compound	space group	case	method	conduction band minimum below the vacuum level [eV]
BaGa2B2O7 (110)	Cmcm	outermost layer O, subsurface GaO2, from the bulk band edges	HSE	1.6
Sr3ZnO4	Cmmm	(221) surface, ending in O over 2 Sr, from the bulk band edges	r²SCAN	1.2
Zr2Ni2InSb	I-42d	(112) surface, ending in 2 Zr over 2 Ni, from the bulk band edges	HSE	3.0
SrMoAsO6	P312	(2-1-12) surface, ending in O over O, O and SrMoAs, from the bulk band edges	HSE	3.9
AgFe(SO4)2	C2/m	(101) surface, ending in O over O and 2 O, from the bulk band edges	HSE	5.8
BaZrO3 (110)	I4/mcm	outermost layer BaO, subsurface ZrO2, from the bulk band edges	HSE	-0.1
orthorhombic ZnSiN2 (010)	Pna21	outermost layer N, subsurface ZnSi, from the bulk band edges	HSE	2.2
Ti2Fe2RhIrAl2	P-4m2	(101) surface, ending in 2 Ti over RhIr, from the bulk band edges	r²SCAN	2.8